Relaxed structures from a DFT study of the etch step *NiCl + *Cl → NiCl2(g) (the Ni is an adatom, and takes Cl from the terrace) on Ni(111) with 4.8 Cl per nm² on its terrace

They can include metastable forms and reference structures, such as a clean host or a free molecule. Learned potentials proposed many of the starting structures, and made any amorphous part.

A slab (Cl5Ni65, net moment 50.7 μB), relaxed in r2SCAN+rVV10 with the first 32 atoms held:
70
Lattice="9.8011 0 0 -4.9006 8.488 0 0 0 20" pbc="T T F"
Ni 0 1.415 6
Ni 2.45 1.415 6
Ni 4.901 1.415 6
Ni 7.351 1.415 6
Ni -1.225 3.537 6
Ni 1.225 3.537 6
Ni 3.675 3.537 6
Ni 6.126 3.537 6
Ni -2.45 5.659 6
Ni 0 5.659 6
Ni 2.45 5.659 6
Ni 4.901 5.659 6
Ni -3.675 7.781 6
Ni -1.225 7.781 6
Ni 1.225 7.781 6
Ni 3.675 7.781 6
Ni 1.225 0.707 8.001
Ni 3.675 0.707 8.001
Ni 6.126 0.707 8.001
Ni 8.576 0.707 8.001
Ni 0 2.829 8.001
Ni 2.45 2.829 8.001
Ni 4.901 2.829 8.001
Ni 7.351 2.829 8.001
Ni -1.225 4.951 8.001
Ni 1.225 4.951 8.001
Ni 3.675 4.951 8.001
Ni 6.126 4.951 8.001
Ni -2.45 7.073 8.001
Ni 0 7.073 8.001
Ni 2.45 7.073 8.001
Ni 4.901 7.073 8.001
Ni 7.355 0.015 10.003
Ni 1.218 2.136 9.975
Ni 3.68 2.122 9.96
Ni 6.112 2.12 10.008
Ni 8.572 2.128 9.974
Ni -0.005 4.235 10.035
Ni 4.909 4.24 10.03
Ni -2.452 4.251 10.006
Ni 2.449 4.257 10.028
Ni -1.224 6.373 10.025
Ni 1.234 6.363 9.973
Ni 3.683 6.357 9.998
Ni 6.123 6.362 9.977
Ni -2.456 8.472 9.987
Ni 0.014 8.48 10.014
Ni 4.897 8.484 10.023
Ni 0.014 1.411 11.949
Ni 2.408 1.408 11.874
Ni 4.866 1.412 12.02
Ni 7.358 1.418 11.981
Ni 3.678 3.519 11.966
Ni 6.097 3.531 12.015
Ni -1.199 3.557 12.006
Ni 2.464 5.633 12.007
Ni 4.92 5.63 12.012
Ni -2.431 5.692 12.006
Ni -0.007 5.653 11.954
Ni -3.68 7.793 12.01
Ni -1.203 7.798 12.029
Ni 1.227 7.777 11.975
Ni 3.693 7.809 11.992
Ni 1.225 3.54 12.095
Cl 7.371 2.805 13.794
Cl -3.665 6.386 13.824
Cl 2.473 7.081 13.786
Ni 3.047 2.244 13.904
Cl 4.31 0.486 14.119
Cl 1.395 3.521 14.367

A slab (Cl5Ni65, net moment 50.8 μB), relaxed in r2SCAN+rVV10 with the first 32 atoms held:
70
Lattice="9.8011 0 0 -4.9006 8.488 0 0 0 20" pbc="T T F"
Ni 0 1.415 6
Ni 2.45 1.415 6
Ni 4.901 1.415 6
Ni 7.351 1.415 6
Ni -1.225 3.537 6
Ni 1.225 3.537 6
Ni 3.675 3.537 6
Ni 6.126 3.537 6
Ni -2.45 5.659 6
Ni 0 5.659 6
Ni 2.45 5.659 6
Ni 4.901 5.659 6
Ni -3.675 7.781 6
Ni -1.225 7.781 6
Ni 1.225 7.781 6
Ni 3.675 7.781 6
Ni 1.225 0.707 8.001
Ni 3.675 0.707 8.001
Ni 6.126 0.707 8.001
Ni 8.576 0.707 8.001
Ni 0 2.829 8.001
Ni 2.45 2.829 8.001
Ni 4.901 2.829 8.001
Ni 7.351 2.829 8.001
Ni -1.225 4.951 8.001
Ni 1.225 4.951 8.001
Ni 3.675 4.951 8.001
Ni 6.126 4.951 8.001
Ni -2.45 7.073 8.001
Ni 0 7.073 8.001
Ni 2.45 7.073 8.001
Ni 4.901 7.073 8.001
Ni 7.365 0.024 10.038
Ni 1.216 2.116 9.966
Ni 3.701 2.128 9.99
Ni 6.128 2.118 10.001
Ni 8.581 2.107 10.031
Ni -0.016 4.24 9.989
Ni 4.92 4.246 10.014
Ni 7.35 4.244 10.01
Ni 2.46 4.255 9.991
Ni -1.221 6.363 9.972
Ni 1.24 6.373 10.015
Ni 3.678 6.375 9.979
Ni 6.117 6.359 9.999
Ni -2.452 8.47 9.971
Ni -0.006 8.484 10.017
Ni 0.012 0.005 10.055
Ni 2.469 1.419 11.874
Ni 1.232 3.557 11.917
Ni 0.03 5.627 11.937
Ni 7.382 1.411 12.04
Ni 3.655 3.504 11.971
Ni -1.178 3.561 11.998
Ni 6.081 3.553 12.004
Ni -2.447 5.641 11.978
Ni 2.445 5.64 12.045
Ni 4.868 5.63 12.001
Ni -3.67 7.789 11.994
Ni -1.224 7.761 11.996
Ni 1.212 7.765 12.001
Ni 3.687 7.786 12.014
Ni 4.862 1.406 12.06
Ni 0.057 1.408 12.153
Ni 2.194 2.633 13.755
Cl 7.352 3.036 13.773
Cl 3.686 6.397 13.831
Cl -2.48 6.972 13.791
Cl 5.486 0.239 13.909
Cl 0.493 1.489 14.457

A slab (Cl5Ni65, net moment 50.8 μB), relaxed in r2SCAN+rVV10 with the first 32 atoms held:
70
Lattice="9.8011 0 0 -4.9006 8.488 0 0 0 20" pbc="T T F"
Ni 0 1.415 6
Ni 2.45 1.415 6
Ni 4.901 1.415 6
Ni 7.351 1.415 6
Ni -1.225 3.537 6
Ni 1.225 3.537 6
Ni 3.675 3.537 6
Ni 6.126 3.537 6
Ni -2.45 5.659 6
Ni 0 5.659 6
Ni 2.45 5.659 6
Ni 4.901 5.659 6
Ni -3.675 7.781 6
Ni -1.225 7.781 6
Ni 1.225 7.781 6
Ni 3.675 7.781 6
Ni 1.225 0.707 8.001
Ni 3.675 0.707 8.001
Ni 6.126 0.707 8.001
Ni 8.576 0.707 8.001
Ni 0 2.829 8.001
Ni 2.45 2.829 8.001
Ni 4.901 2.829 8.001
Ni 7.351 2.829 8.001
Ni -1.225 4.951 8.001
Ni 1.225 4.951 8.001
Ni 3.675 4.951 8.001
Ni 6.126 4.951 8.001
Ni -2.45 7.073 8.001
Ni 0 7.073 8.001
Ni 2.45 7.073 8.001
Ni 4.901 7.073 8.001
Ni 7.36 0.009 9.993
Ni 9.789 0.004 10.045
Ni -1.218 2.124 10.046
Ni 1.212 2.113 9.967
Ni 3.689 2.122 9.987
Ni 6.131 2.126 9.978
Ni -0.008 4.24 9.96
Ni 4.906 4.249 10.006
Ni -2.451 4.259 10.036
Ni 2.468 4.264 9.998
Ni -3.655 6.351 10.023
Ni -1.235 6.358 9.996
Ni 1.225 6.364 10.006
Ni 3.683 6.368 9.993
Ni -2.467 8.478 9.973
Ni 0.003 8.487 10.025
Ni 2.477 1.398 11.902
Ni 1.245 3.542 11.886
Ni -1.223 7.816 11.941
Ni 4.884 1.412 12.049
Ni 7.359 1.442 12.001
Ni -1.191 3.52 11.981
Ni 3.632 3.523 11.984
Ni 6.091 3.515 11.995
Ni 2.452 5.625 12.039
Ni 4.884 5.621 11.994
Ni 0.011 5.66 11.961
Ni -3.665 7.807 11.997
Ni 1.191 7.783 11.987
Ni 3.674 7.81 11.996
Ni 0.022 1.423 12.148
Ni -2.474 5.673 12.165
Cl 6.148 2.145 13.836
Ni 2.109 2.626 13.764
Cl -0.966 4.865 13.817
Cl 5.89 6.49 13.833
Cl 2.397 7.093 13.793
Cl 0.34 1.564 14.448

A slab (Cl3Ni64, net moment 50.4 μB), relaxed in r2SCAN+rVV10 with the first 32 atoms held:
67
Lattice="9.8011 0 0 -4.9006 8.488 0 0 0 20" pbc="T T F"
Ni 0 1.415 6
Ni 2.45 1.415 6
Ni 4.901 1.415 6
Ni 7.351 1.415 6
Ni -1.225 3.537 6
Ni 1.225 3.537 6
Ni 3.675 3.537 6
Ni 6.126 3.537 6
Ni -2.45 5.659 6
Ni 0 5.659 6
Ni 2.45 5.659 6
Ni 4.901 5.659 6
Ni -3.675 7.781 6
Ni -1.225 7.781 6
Ni 1.225 7.781 6
Ni 3.675 7.781 6
Ni 1.225 0.707 8.001
Ni 3.675 0.707 8.001
Ni 6.126 0.707 8.001
Ni 8.576 0.707 8.001
Ni 0 2.829 8.001
Ni 2.45 2.829 8.001
Ni 4.901 2.829 8.001
Ni 7.351 2.829 8.001
Ni -1.225 4.951 8.001
Ni 1.225 4.951 8.001
Ni 3.675 4.951 8.001
Ni 6.126 4.951 8.001
Ni -2.45 7.073 8.001
Ni 0 7.073 8.001
Ni 2.45 7.073 8.001
Ni 4.901 7.073 8.001
Ni -1.223 2.127 9.993
Ni 1.233 2.135 9.996
Ni 3.678 2.12 9.976
Ni 6.131 2.123 9.982
Ni -2.434 4.246 10.012
Ni 0.007 4.244 9.986
Ni 2.446 4.257 10.032
Ni 4.901 4.256 9.991
Ni -3.668 6.363 9.979
Ni -1.216 6.354 10.009
Ni 1.225 6.36 10.005
Ni 3.679 6.358 10
Ni -2.459 8.483 9.989
Ni 0.015 8.469 10.014
Ni 2.458 8.477 9.979
Ni 4.898 8.481 10.024
Ni 0.012 1.404 11.954
Ni 2.47 1.417 11.963
Ni 4.898 1.422 11.972
Ni 7.343 1.438 11.953
Ni -1.233 3.516 12.015
Ni 1.246 3.52 12.029
Ni 3.691 3.506 11.968
Ni 6.117 3.499 11.953
Ni 2.481 5.631 12.004
Ni 4.925 5.624 11.999
Ni -2.453 5.659 11.996
Ni -0.018 5.652 12.003
Ni -3.661 7.799 12.017
Ni -1.209 7.81 11.952
Ni 1.198 7.806 12.012
Ni 3.69 7.816 11.991
Cl -0.011 4.233 13.825
Cl -3.652 6.368 13.824
Cl 2.457 7.09 13.785

A slab (Cl3Ni64, net moment 49.8 μB), relaxed in r2SCAN+rVV10 with the first 32 atoms held:
67
Lattice="9.8011 0 0 -4.9006 8.488 0 0 0 20" pbc="T T F"
Ni 0 1.415 6
Ni 2.45 1.415 6
Ni 4.901 1.415 6
Ni 7.351 1.415 6
Ni -1.225 3.537 6
Ni 1.225 3.537 6
Ni 3.675 3.537 6
Ni 6.126 3.537 6
Ni -2.45 5.659 6
Ni 0 5.659 6
Ni 2.45 5.659 6
Ni 4.901 5.659 6
Ni -3.675 7.781 6
Ni -1.225 7.781 6
Ni 1.225 7.781 6
Ni 3.675 7.781 6
Ni 1.225 0.707 8.001
Ni 3.675 0.707 8.001
Ni 6.126 0.707 8.001
Ni 8.576 0.707 8.001
Ni 0 2.829 8.001
Ni 2.45 2.829 8.001
Ni 4.901 2.829 8.001
Ni 7.351 2.829 8.001
Ni -1.225 4.951 8.001
Ni 1.225 4.951 8.001
Ni 3.675 4.951 8.001
Ni 6.126 4.951 8.001
Ni -2.45 7.073 8.001
Ni 0 7.073 8.001
Ni 2.45 7.073 8.001
Ni 4.901 7.073 8.001
Ni -1.215 2.119 9.983
Ni 1.221 2.119 9.985
Ni 3.672 2.116 9.977
Ni 6.136 2.116 9.977
Ni 0.004 4.24 9.99
Ni -2.428 4.253 10.045
Ni 2.435 4.253 10.045
Ni 4.904 4.25 9.976
Ni -3.669 6.37 9.983
Ni -1.224 6.366 9.991
Ni 1.231 6.365 9.99
Ni 3.676 6.371 9.985
Ni -2.451 8.481 9.983
Ni 0.003 8.464 10.045
Ni 2.458 8.48 9.983
Ni -4.897 8.486 10.062
Ni 2.489 1.433 11.937
Ni 7.32 1.433 11.937
Ni 4.904 5.616 11.937
Ni 0.004 5.656 11.936
Ni 0.004 1.387 12.019
Ni 4.904 1.437 11.972
Ni -1.255 3.545 12.02
Ni 1.263 3.546 12.022
Ni 3.7 3.523 11.972
Ni 6.109 3.523 11.971
Ni -2.455 5.621 12.02
Ni 2.462 5.622 12.021
Ni -3.693 7.791 12.017
Ni -1.195 7.803 12.02
Ni 1.203 7.803 12.02
Ni 3.701 7.791 12.019
Cl 0.004 2.818 13.803
Cl -2.451 7.074 13.802
Cl 2.461 7.075 13.803

A slab (Cl3Ni64, net moment 49.9 μB), relaxed in r2SCAN+rVV10 with the first 32 atoms held:
67
Lattice="9.8011 0 0 -4.9006 8.488 0 0 0 20" pbc="T T F"
Ni 0 1.415 6
Ni 2.45 1.415 6
Ni 4.901 1.415 6
Ni 7.351 1.415 6
Ni -1.225 3.537 6
Ni 1.225 3.537 6
Ni 3.675 3.537 6
Ni 6.126 3.537 6
Ni -2.45 5.659 6
Ni 0 5.659 6
Ni 2.45 5.659 6
Ni 4.901 5.659 6
Ni -3.675 7.781 6
Ni -1.225 7.781 6
Ni 1.225 7.781 6
Ni 3.675 7.781 6
Ni 1.225 0.707 8.001
Ni 3.675 0.707 8.001
Ni 6.126 0.707 8.001
Ni 8.576 0.707 8.001
Ni 0 2.829 8.001
Ni 2.45 2.829 8.001
Ni 4.901 2.829 8.001
Ni 7.351 2.829 8.001
Ni -1.225 4.951 8.001
Ni 1.225 4.951 8.001
Ni 3.675 4.951 8.001
Ni 6.126 4.951 8.001
Ni -2.45 7.073 8.001
Ni 0 7.073 8.001
Ni 2.45 7.073 8.001
Ni 4.901 7.073 8.001
Ni 2.452 0 9.971
Ni 4.911 0.016 10.023
Ni 9.796 0.003 9.993
Ni -1.219 2.118 9.984
Ni 1.215 2.13 10.045
Ni 3.681 2.124 9.978
Ni 6.141 2.113 10.024
Ni 0.009 4.24 9.979
Ni 2.466 4.235 10.015
Ni 4.902 4.239 9.978
Ni 7.343 4.227 10.023
Ni -3.674 6.364 9.972
Ni -1.199 6.351 10.013
Ni 1.233 6.36 9.979
Ni 3.664 6.371 10.046
Ni 2.457 8.485 9.984
Ni -1.244 3.559 11.948
Ni 1.196 7.786 11.948
Ni 0.034 1.424 12.025
Ni 2.439 1.381 11.955
Ni 4.89 1.375 12.019
Ni 7.35 1.415 11.996
Ni 1.224 3.505 12.015
Ni 3.675 3.537 11.985
Ni 6.155 3.565 12.018
Ni -2.454 5.673 11.972
Ni -0.034 5.678 12.011
Ni 2.477 5.675 12.015
Ni 4.924 5.686 11.956
Ni 3.685 7.747 12.025
Ni -3.641 7.761 11.951
Ni -1.24 7.777 11.972
Cl 8.57 0.71 13.804
Cl 4.892 2.835 13.793
Cl 1.232 4.947 13.795

A slab (Cl5Ni65, net moment 50.4 μB), relaxed in r2SCAN+rVV10 with the first 32 atoms held:
70
Lattice="9.8011 0 0 -4.9006 8.488 0 0 0 20" pbc="T T F"
Ni 0 1.415 6
Ni 2.45 1.415 6
Ni 4.901 1.415 6
Ni 7.351 1.415 6
Ni -1.225 3.537 6
Ni 1.225 3.537 6
Ni 3.675 3.537 6
Ni 6.126 3.537 6
Ni -2.45 5.659 6
Ni 0 5.659 6
Ni 2.45 5.659 6
Ni 4.901 5.659 6
Ni -3.675 7.781 6
Ni -1.225 7.781 6
Ni 1.225 7.781 6
Ni 3.675 7.781 6
Ni 1.225 0.707 8.001
Ni 3.675 0.707 8.001
Ni 6.126 0.707 8.001
Ni 8.576 0.707 8.001
Ni 0 2.829 8.001
Ni 2.45 2.829 8.001
Ni 4.901 2.829 8.001
Ni 7.351 2.829 8.001
Ni -1.225 4.951 8.001
Ni 1.225 4.951 8.001
Ni 3.675 4.951 8.001
Ni 6.126 4.951 8.001
Ni -2.45 7.073 8.001
Ni 0 7.073 8.001
Ni 2.45 7.073 8.001
Ni 4.901 7.073 8.001
Ni 4.9 0.001 9.972
Ni 7.357 0 10.046
Ni 9.799 0.001 9.973
Ni 1.239 2.111 10.017
Ni 3.679 2.137 10.014
Ni 6.107 2.115 10.015
Ni 8.572 2.12 9.976
Ni -0.013 4.237 10.028
Ni 2.46 4.238 9.982
Ni 7.352 4.236 9.977
Ni -1.221 6.37 10.023
Ni 1.217 6.359 9.984
Ni 3.681 6.365 9.987
Ni 6.126 6.362 9.978
Ni -2.455 8.486 10.009
Ni 4.91 4.252 10.059
Ni 0.021 1.435 11.937
Ni -2.434 5.659 11.936
Ni 2.433 5.668 11.922
Ni 2.422 1.433 12.021
Ni 4.907 1.407 11.996
Ni 7.356 1.383 12.014
Ni -1.199 3.536 12.009
Ni 1.23 3.531 11.96
Ni 6.111 3.551 12.008
Ni 4.911 5.653 12.014
Ni -1.224 7.743 11.976
Ni -3.67 7.79 11.975
Ni 1.248 7.773 11.961
Ni 3.653 7.799 12.017
Ni 3.674 3.578 12.093
Ni -0.005 5.655 12.079
Cl 3.675 0.615 13.768
Cl 7.341 2.803 13.796
Cl 4.944 7.155 13.796
Ni 1.7 4.73 13.942
Cl 3.615 3.872 14.351
Cl -0.158 5.731 14.352

A slab (Cl5Ni65, net moment 50.7 μB), relaxed in r2SCAN+rVV10 with the first 32 atoms held:
70
Lattice="9.8011 0 0 -4.9006 8.488 0 0 0 20" pbc="T T F"
Ni 0 1.415 6
Ni 2.45 1.415 6
Ni 4.901 1.415 6
Ni 7.351 1.415 6
Ni -1.225 3.537 6
Ni 1.225 3.537 6
Ni 3.675 3.537 6
Ni 6.126 3.537 6
Ni -2.45 5.659 6
Ni 0 5.659 6
Ni 2.45 5.659 6
Ni 4.901 5.659 6
Ni -3.675 7.781 6
Ni -1.225 7.781 6
Ni 1.225 7.781 6
Ni 3.675 7.781 6
Ni 1.225 0.707 8.001
Ni 3.675 0.707 8.001
Ni 6.126 0.707 8.001
Ni 8.576 0.707 8.001
Ni 0 2.829 8.001
Ni 2.45 2.829 8.001
Ni 4.901 2.829 8.001
Ni 7.351 2.829 8.001
Ni -1.225 4.951 8.001
Ni 1.225 4.951 8.001
Ni 3.675 4.951 8.001
Ni 6.126 4.951 8.001
Ni -2.45 7.073 8.001
Ni 0 7.073 8.001
Ni 2.45 7.073 8.001
Ni 4.901 7.073 8.001
Ni 4.895 0.012 10.008
Ni -1.218 2.116 9.973
Ni 1.213 2.117 10.029
Ni 3.678 2.117 9.963
Ni 6.14 2.114 10.013
Ni 2.435 4.243 9.975
Ni 7.346 4.241 10.024
Ni 0.006 4.254 10.033
Ni 4.91 4.256 9.987
Ni -3.674 6.371 9.977
Ni -1.232 6.365 10.005
Ni 1.218 6.367 9.974
Ni 3.677 6.371 10.023
Ni -4.889 8.487 9.998
Ni -2.443 8.483 10.03
Ni 2.439 8.476 10.002
Ni 3.659 3.576 11.877
Ni 2.461 5.648 11.949
Ni 0.029 1.416 12.007
Ni 2.468 1.425 11.97
Ni 4.89 1.446 12.02
Ni 7.355 1.416 11.974
Ni -1.226 3.545 11.954
Ni 6.121 3.512 12.022
Ni -2.469 5.625 12.007
Ni -0.005 5.627 12.004
Ni 4.888 5.656 12.01
Ni -3.641 7.779 12.013
Ni -1.235 7.809 12.014
Ni 1.226 7.773 11.981
Ni 3.66 7.752 11.991
Ni 1.22 3.536 12.091
Cl 8.574 0.686 13.786
Cl 6.112 6.347 13.825
Cl 0.028 7.066 13.793
Ni 3.209 2.637 13.916
Cl 5.354 2.343 14.129
Cl 1.273 3.429 14.368

A slab (Cl5Ni65, net moment 50.9 μB), relaxed in r2SCAN+rVV10 with the first 32 atoms held:
70
Lattice="9.8011 0 0 -4.9006 8.488 0 0 0 20" pbc="T T F"
Ni 0 1.415 6
Ni 2.45 1.415 6
Ni 4.901 1.415 6
Ni 7.351 1.415 6
Ni -1.225 3.537 6
Ni 1.225 3.537 6
Ni 3.675 3.537 6
Ni 6.126 3.537 6
Ni -2.45 5.659 6
Ni 0 5.659 6
Ni 2.45 5.659 6
Ni 4.901 5.659 6
Ni -3.675 7.781 6
Ni -1.225 7.781 6
Ni 1.225 7.781 6
Ni 3.675 7.781 6
Ni 1.225 0.707 8.001
Ni 3.675 0.707 8.001
Ni 6.126 0.707 8.001
Ni 8.576 0.707 8.001
Ni 0 2.829 8.001
Ni 2.45 2.829 8.001
Ni 4.901 2.829 8.001
Ni 7.351 2.829 8.001
Ni -1.225 4.951 8.001
Ni 1.225 4.951 8.001
Ni 3.675 4.951 8.001
Ni 6.126 4.951 8.001
Ni -2.45 7.073 8.001
Ni 0 7.073 8.001
Ni 2.45 7.073 8.001
Ni 4.901 7.073 8.001
Ni 2.452 0.003 10.001
Ni 4.893 0.001 9.984
Ni 7.356 0.01 10.012
Ni -1.204 2.122 10.011
Ni 1.228 2.134 10.015
Ni 3.66 2.116 10.017
Ni 6.131 2.127 9.974
Ni -0.004 4.237 10.044
Ni 2.445 4.237 9.986
Ni 4.917 4.238 10.029
Ni -2.45 4.25 9.998
Ni -1.224 6.36 9.973
Ni 1.22 6.352 9.984
Ni 3.689 6.355 9.981
Ni 6.126 6.364 10.031
Ni -4.89 8.485 9.975
Ni 4.891 1.41 11.948
Ni 2.451 5.683 11.927
Ni 1.246 7.793 11.944
Ni -0.001 1.402 11.991
Ni 2.488 1.428 12.03
Ni 7.344 1.375 12.004
Ni -1.204 3.525 11.993
Ni 3.675 3.53 11.964
Ni 6.104 3.533 12.008
Ni -2.44 5.676 11.992
Ni 0.016 5.678 12.005
Ni -3.69 7.752 11.967
Ni -1.185 7.79 11.988
Ni 3.646 7.769 11.953
Ni 1.234 3.576 12.089
Ni 4.899 5.652 12.077
Cl 1.206 0.622 13.768
Cl 7.354 2.792 13.79
Cl -1.219 6.417 13.811
Ni 3.15 4.729 13.942
Cl 1.238 3.869 14.349
Cl 4.996 5.737 14.345
